In<sub>8</sub>AsPSb<sub>6</sub> (Imm2); WC; energy of mixing from In4AsSb3 and In4PSb3 in the Amm2 structure: 0.148 meV/atom